{"compound": "Br₃InSn", "space_group": "R3̄, No. 148", "method": "MACE-MPA-0 (machine-learned potential)", "elastic constant C44 [GPa]": 4.92, "Poisson's ratio (Hill average)": 0.382, "longitudinal speed of sound in a polycrystal [km/s]": 1.833, "transverse speed of sound in a polycrystal [km/s]": 0.801, "elastic Debye temperature [K]": 77.82}